{"compound": "Co5Al2Ga4", "space_group": "Imm2", "method": "DFT (r2SCAN)", "theoretical density [g cm⁻³]": 7.779, "nearest-neighbor distance averaged over all atoms [angstrom]": 2.425, "unit cell dimension a [angstrom]": 4.009, "lattice parameter b [angstrom]": 12.00, "lattice constant c [angstrom]": 5.567, "Ga–neighbour distance averaged over the 12 closest atoms [angstrom]": 2.615}
{"compound": "SnPtO4", "space_group": "C2/m", "method": "rVV10", "wavenumber of the lowest-lying optical phonon at the Brillouin zone centre (negative if imaginary) [cm^-1]": 106.0}
{"compound": "Y2Sc3InN6", "space_group": "Pmmm", "system": "Si substituting for In, 1 in 4", "method": "vdW-DF3-opt1", "remark": "doubtful: it includes the strain energy of another functional's geometry", "substitutional energy [eV]": -0.73}
{"compound": "chalcopyrite ZnGeP2", "space_group": "I-42d", "system": "Ir_{Zn}, 1 in 8", "method": "TM", "remark": "doubtful", "total spin magnetic moment of the cell [Bohr magnetons]": 0.177, "maximum site-projected spin moment [Bohr magnetons]": 0.048}
{"compound": "CaLaAuZn", "space_group": "F-43m", "system": "Cu_{Au}, 1 in 8", "method": "DFT (PBEsol)", "DOS near EF (about ±0.4 eV) [states/eV per atom]": 0.679}
{"compound": "KAuHgS2", "space_group": "P-1", "system": "Vac_{S}[0] (site 1 of 2), 30-atom cell", "method": "DD-RSH-CAM", "computed largest Eg near the Fermi energy [eV]": 2.901, "computed energy of the lowest unoccupied state relative to the highest occupied state [eV]": 2.901}
{"compound": "(11-20)-oriented La2Pt3NiIn2 surface", "space_group": "P3m1", "system": "9.1 Å film", "method": "HISS", "remark": "doubtful: it includes the strain energy of another functional's geometry", "surface energy γ [J/m2]": 1.23}
{"compound": "W4SeS7", "space_group": "Cm", "method": "DFT (LDA)", "remark": "doubtful: it includes the strain energy of another functional's geometry", "excess enthalpy over a mechanical mixture of P63/mmc WSe2 and P63/mmc WS2 [meV atom⁻¹]": 2.980}
{"compound": "(101)-oriented Ti4CuBi2 surface", "space_group": "I4/mcm", "system": "4.4 Å film", "method": "DFT (PBEsol)", "surface energy γ [J/m2]": 1.44}
{"compound": "MoPt3Pd3", "space_group": "P63/m", "system": "(0001) surface, 11.2 Å film", "method": "vdW-DF3-opt2", "surface energy γ [J/m2]": 2.05}
{"compound": "LaSc3Al8", "space_group": "Cm", "system": "La_{Sc}[0] (next to 12 Al and 4 Sc), 36-atom cell, from the pure elements", "method": "r²SCAN+SOC", "remark": "doubtful: it includes the strain energy of another functional's geometry", "ΔEf [eV]": 0.48}
{"compound": "YBiO3", "space_group": "C2/c", "system": "Zn_{Bi}, 1 in 8", "method": "r²SCAN+rVV10", "remark": "doubtful: it includes the strain energy of another functional's geometry", "substitutional energy [eV]": 1.62}
{"compound": "(001)-oriented PdPS surface", "space_group": "P2_13", "system": "11.6 Å film", "method": "DFT (PBEsol)", "surface energy γ [J/m2]": 0.52}
{"compound": "TaWSi", "space_group": "Pnma", "system": "Nb_{Ta}, 1 in 8", "method": "r²SCAN+SOC", "DOS near EF (about ±0.4 eV) [states/eV per atom]": 0.560}
{"compound": "Ca2Pt4AgGa3", "space_group": "P-4m2", "system": "Vac_{Pt}[0] (site 3 of 3), 40-atom cell", "method": "DFT (r2SCAN)", "average outward displacement of the defect's nearest neighbors [angstrom]": -0.165, "largest displacement of a host atom [angstrom]": 0.598}
{"compound": "Sc2NO", "space_group": "C2/c", "system": "(110) surface, 9.5 Å film", "method": "hybrid DFT (HSE06)", "DOS near EF (about ±0.2 eV) [states/eV per atom]": 0.221}
{"compound": "(110)-oriented Ag2HgGeS2Se2 surface", "space_group": "Fmm2", "system": "11.5 Å film", "method": "DFT (PBEsol)", "surface energy γ [J/m2]": 0.43}
{"compound": "(11-20)-oriented RbLiRuF6 surface", "space_group": "P312", "system": "5.3 Å film", "method": "HSEsol", "remark": "doubtful: the run may have ended in a false, metastable or unconverged electronic or spin state", "electron affinity χ [eV]": 4.99}
{"compound": "(110)-oriented Heusler Co2MnGa surface", "system": "6.0 Å film", "method": "vdW-DF-cx", "remark": "doubtful: it includes the strain energy of another functional's geometry", "surface energy γ [J/m2]": 2.69}
{"compound": "BaRh6Ge4", "space_group": "P-6m2", "system": "neutral Rh vacancy (5-fold site), 33-atom cell, from the pure elements", "method": "DFT (r2SCAN)", "ΔEf [eV]": 1.89}
{"compound": "3R delafossite YCuO2", "system": "Ti_{Y}, 1 in 7", "method": "DFT (r2SCAN)", "remark": "doubtful: the run may have ended in a false, metastable or unconverged electronic or spin state", "substitutional energy [eV]": 2.61}
{"compound": "HfSTe", "space_group": "P3m1", "method": "DFT (r2SCAN)", "remark": "doubtful: it includes the strain energy of another functional's geometry", "E_form [eV atom⁻¹]": -1.39}
{"compound": "Cs2SrMnBr6", "space_group": "P-3m1", "method": "r²SCAN+rVV10", "average electron effective mass [m_e]": 1.65}
{"compound": "ordered Zr0.5Ti0.5Te2", "space_group": "P2/m", "system": "Sn_{Ti}, 1 in 4", "method": "DFT (LDA)", "DOS near EF (about ±0.4 eV) [states/eV per atom]": 0.419}